Computed values

crystal, space group, method, remark, energy of mixing from TiRh8 and TiAu8 in the I4/mmm structure [meV/atom]
TiRh3Au5, Imm2, LDA, doubtful: it includes the strain energy of another functional's geometry, 22.23